DFT results

Q: What does DFT-r2SCAN give for Nb2Te3O11 (P21212)?
A: The c-axis hole effective mass is 0.68 m0 and the hole eff. mass (a direction) is 8.9 m0.

Q: What does DFT-r2SCAN give for BaMg2 (Fd-3m)?
A: The plasma frequency is 3.46 eV, the root-mean-square Fermi velocity is 3.47 ×10⁵ m/s and the interconnect figure of merit ρλ is 16.3 ×10⁻¹⁶ Ω m².

Q: What does DFT-r2SCAN give for BaPdGeSi2 (I4mm, #107)?
A: The NN Pd–Si separation is 2.46 Å, the NN Ge–Si separation is 2.64 Å and the NN Ba–Ge separation is 3.35 Å.

Task: estimate the DFT-r2SCAN result for MgIrNbO6 (P42nm, #102).
Answer: NN Ir–O separation 1.92 Å, NN Nb–O separation 1.97 Å and NN Mg–O separation 2.04 Å

Q: What does DFT-r2SCAN give for Zr4RhCu3 (R-3m)?
A: The CIELAB lightness L* is 77, the CIELAB a* (+ red, − green) is 2, the CIELAB b* (+ yellow, − blue) is 12 and the metric chroma C*ab is 13.

Task: estimate the r2SCAN+rVV10 result for RhPtSb6 (C2/m, #12).
Answer: NN Rh–Sb separation 2.62 Å and NN Pt–Sb separation 2.67 Å

Q: What does DFT-r2SCAN give for Y2Cu4Ga3Ge (P-4m2, #115)?
A: The electron occupation of the 4p subshell per gallium atom is 2.6, the occupied Ga 4p band centre relative to EF is -2.82 eV, the electron occupation of the 4s subshell per germanium atom is 1.4, the occupied Ge 4s band centre relative to EF is -9.02 eV, the electron occupation of the 4p subshell per germanium atom is 3.1 and the occupied Ge 4p band centre relative to EF is -3.66 eV.

Task: estimate the DFT-r2SCAN result for Li3CeBi2 (P-3m1, #164).
Answer: NN Li–Bi separation 2.83 Å, Li–Li nearest-neighbor distance 2.93 Å and NN Ce–Bi separation 3.33 Å

Q: What does DFT-r2SCAN give for α-sodium aluminum dioxide?
A: The average atomic basin volume of sodium from Bader analysis is 7.3 Å^3, the average atomic basin volume of aluminum from Bader analysis is 3.2 Å^3 and the average atomic basin volume of oxygen from Bader analysis is 13.5 Å^3.

Q: What does DFT-HSE06 give for TiTcFeSb (F-43m, #216)?
A: The calculated Eg is 1.33 eV.

Q: What does DFT-r2SCAN give for BaPtAuSn2 (P4/nmm, #129)?
A: The NN Pt–Sn separation is 2.69 Å, the NN Au–Sn separation is 2.82 Å and the NN Ba–Au separation is 3.60 Å.

Q: What does DFT-r2SCAN give for NbVNiRh (Pmmm)?
A: The reflectivity at 450 nm is 58 %, the reflectivity at 550 nm is 59 %, the reflectivity at 633 nm is 63 % and the reflectivity at 650 nm is 64 %.

Task: estimate the DFT-r2SCAN result for ZrRu2 (P63/mmc).
Answer: CIELAB lightness L* 85, CIELAB a* (+ red, − green) 1, CIELAB b* (+ yellow, − blue) 3 and metric chroma C*ab 3

Task: estimate the r2SCAN+rVV10 result for C20H38N2O8 (P-1).
Answer: Vzz(N) -8.81 ×10²¹ V/m², η of the EFG at N 0.08, N quadrupolar coupling magnitude 4.35 MHz and highest N NQR frequency 3.35 MHz

Task: estimate the DFT-r2SCAN result for Ca2RuIrO6 (C2/m, #12).
Answer: electron mass parallel to the c-axis 0.97 m0 and b-axis electron effective mass 1.5 m0

Q: What does DFT-r2SCAN give for MgPdCuZn (F-43m, #216)?
A: The elastic stiffness constant C11 is 125 GPa, the elastic stiffness constant C12 is 111 GPa and the elastic stiffness constant C44 is 70.4 GPa.

Task: estimate the DFT-r2SCAN result for Nb2Ni (I4/mcm, #140).
Answer: mean atomic volume 15.6 Å³/atom

Task: estimate the DFT-r2SCAN result for HfTaNi4 (Imma, #74).
Answer: average atomic basin volume of hafnium from Bader analysis 12.6 Å^3, average atomic basin volume of tantalum from Bader analysis 13.3 Å^3 and average atomic basin volume of nickel from Bader analysis 13.6 Å^3

Task: estimate the DFT-r2SCAN result for Sc2InSn3 (I41/amd).
Answer: unscreened plasma energy of the conduction electrons 4.34 eV, minimum unscreened plasma energy over polarizations 2.74 eV, lowest volume plasmon energy Ep 13.96 eV, localized surface plasmon resonance quality factor −ε1/ε2 at 633 nm 0.18, solar absorptance of an opaque sample 36 % and T_lum (film thickness 10 nm) 20 %

Q: What does DFT-r2SCAN give for Ti5AgZn4 (P4/mmm)?
A: The ρλ product along the least favorable axis is 69.4 ×10⁻¹⁶ Ω m².

Q: What does DFT-HSE06 give for Na4NiMn3S8 (R-3m, #166)?
A: The calculated bandgap Eg for a single spin orientation is 2.53 eV.

Q: What does DFT-r2SCAN give for LaMgCuGa (F-43m, #216)?
A: The electron occupation of the 4s subshell per gallium atom is 1.3, the occupied Ga 4s band centre relative to EF is -6.11 eV, the electron occupation of the 4p subshell per gallium atom is 2.5 and the occupied Ga 4p band centre relative to EF is -1.97 eV.

Q: What does r2SCAN+rVV10 give for C22H26CuF6N6O2Si (P-1, #2)?
A: The VB1–VB2 splitting in the spin channel of the VBM is 0.11 eV and the energy offset to the valence-band maximum of the other spin channel is 0.10 eV.

Q: What does DFT-r2SCAN give for Mn5S8 (C2/m, #12)?
A: The elastic stiffness constant C44 is 42.7 GPa, the elastic stiffness constant C55 is 16.6 GPa, the elastic stiffness constant C66 is 23.8 GPa, the elastic stiffness constant C15 is -4.8 GPa, the elastic stiffness constant C25 is 1.4 GPa and the elastic stiffness constant C35 is -10.3 GPa.